DFT results

KNa₂TlBrCl₃ [Pm]; PBEsol+D3(BJ) (remark: doubtful: it includes the strain energy of another functional's geometry); excess enthalpy over a mechanical mixture of P2/m KNa₂TlCl₄ and P2/m KNa₂TlBr₄: 2.835 meV atom⁻¹